Formula & Space group & Functional & Result \\
\hline
Ba$_{4}$HgIn & P4/mmm & DFT (r2SCAN) & net spin moment (with spin-orbit coupling) 0.26 μB per formula unit \\
InPt$_{4}$Sn$_{3}$Sr$_{2}$ & P$\bar{4}$m2 & DFT (r2SCAN) & unscreened plasma energy of free electrons 4.57 eV; least unscreened plasma energy over polarisations 3.36 eV; lowest plasmon 12.13 eV; plasmonic quality −ε1/ε2 at 633 nm 0.36; sunlight absorbed by an opaque piece 35 %; daylight through a 10 nm film 33 % \\
CaHf4N5 & R-3m & DFT (r2SCAN) & mean Bader charge (Ca) 1.39 e; mean Bader charge (Hf) 2.12 e; mean Bader charge (N) -1.97 e \\
Bi$_{6}$SrY$_{5}$ & C2/m & r2SCAN+rVV10 & mean Bader basin volume (Sr) 19.7 Å³; mean Bader basin volume (Y) 17.8 Å³; mean Bader basin volume (Bi) 46.4 Å³ \\